First-principles data

We ran r2SCAN+U on Cr7(PO4)6 in P-1 and found that its average volume per atom is 10.9 Å³ per atom.
We ran r2SCANh on YSc3O6 in Ia-3 and found that its ε_inf is 3.95, its minimum optical phonon frequency at q = 0 is 105 cm^-1 and its top of the phonon spectrum at Γ with the LO–TO correction applied is 713 cm^-1.
When 3R-niobium(IV) sulfide in R3m (wavelength: 633, thickness: 10) is calculated with r2SCAN, from the optical spectrum, the ħω_p (Drude) is 2.87 eV.
When Ag2CdGeS4 in I-4 (bands: hse06, direction: fastest, kelvin: 300, field: 100, length: 50, height: 0.67) is calculated with ensemble Monte Carlo (on r2SCAN's valleys corrected by HSE06, with an input set by hand) (remark: with an input chosen by hand), the maximum electron drift velocity is 1.64 10⁷ cm/s, the electric field to reach 90% of the maximum electron drift velocity is 34 kV/cm, the electron peak-velocity field is 47 kV/cm, the (v_peak − vd(2E_peak))/v_peak for electrons is 29 %, the electron drift velocity at 100 kV/cm is 1.11 10⁷ cm/s and the average carrier energy for electrons under a 100 kV/cm applied field is 0.514 eV.
When the (100) surface of magnesium mercury selenide (MgHg4Se5) in I-4 is calculated with r2SCAN+rVV10, the surface energy σ is 0.29 J m⁻².
We ran Meep, on r2SCAN on hafnium antimonide (HfSb) in Cmcm and found that its wire-grid polarisation extinction ratio for 365 nm light is 33.8 dB and its WGP transmittance at 365 nm is 64 %.
When Cs2In2(Te4O10)(TeO3)2 in P-1 is calculated with r²SCAN, the electronic dielectric permittivity εel (r2SCAN meta-GGA) is 3.51.
Experiment gives Ti2O3 (R-3c) a band gap of 0.2 eV (corundum, 298 K). When corundum-type dititanium trioxide in R-3c is calculated with r2SCAN+DMFT at 600 K with no U on the anions, the optical spectral weight ratio SW_DMFT/SW_band (0.5 eV cutoff) is 98 %, the visible light transmittance of a 10 nm metal film (DMFT) is 71 %, the solar absorptance αs of a planar surface (DMFT) is 51.5 %, the DMFT-calculated linear absorption coefficient for 5000 nm light is 10.3 per μm, the R(5000 nm) from DMFT is 62 % and the PM-phase bandgap Eg in the DMFT calculation of optical spectra is 0.0 eV.